When In3BN2P2 in P3m1 is calculated with HSE06, the lowest zone-center optical phonon frequency (negative if imaginary) is 39.88 cm-1. When CdI2-type HfSe₂ is calculated with rev-vdW-DF2, the lowest zone-center optical phonon frequency (negative if imaginary) is 93.14 cm-1, the Tr(κL)/3 at 300 K is 7.654 W/mK, the phonon thermal conductivity perpendicular to the c-axis at 300 K is 10.37 W/mK, the lattice thermal conductivity in the c direction at 300 K is 2.224 W/mK and the average lattice thermal conductivity of the isotopically pure crystal at 300 K is 7.734 W/mK. When Zn₂Cd₂CaTe₅ in R3m, #160 is calculated with HSE06, the lowest zone-center optical phonon frequency (negative if imaginary) is 13.90 cm-1. We ran HSEsol on Ba2OsInO6 in Fm-3m (remark: not the ground state) and found that its lowest zone-center optical phonon frequency (negative if imaginary) is 62.00 cm-1.